compound & system & theory & remark & result \\
\hline
Si(111), with one OH on each top Si atom & reaction O-H* + MoO2Cl2 → O-MoO2Cl* + HCl (first ligand exchange), 1.15 nm² simulation cell & rev-vdW-DF2//r²SCAN+rVV10 & r2SCAN+rVV10 missed its lab check on barriers & activation barrier (from the adsorbed state) 0.81 eV; transition-state energy (relative to the separated reactants) -0.03 eV; reverse barrier (from the adsorbed products) 0.67 eV; overall barrier (largest rise from any state to a later one, desorption included) 0.81 eV \\
low-cristobalite SiO2(101) with 4.9 single silanol groups per square nanometre & reaction O-Hf(NEt2)3* + H2S → O-Hf(NEt2)2(SH)* + HNEt2 (co-reactant's ligand exchange; following O-H* + Hf(NEt2)4 → O-Hf(NEt2)3* + HNEt2; the grafted Hf is bonded to one O and one OH of the surface), 1.63 nm² simulation cell & HSE06-D3(BJ)//r²SCAN+rVV10 & r2SCAN+rVV10 missed its lab check on barriers; a higher saddle may lie on the way; a lower path may exist & activation barrier (from the adsorbed state) 0.91 eV; transition-state energy (relative to the separated reactants) 0.38 eV; reverse barrier (from the adsorbed products) 1.12 eV \\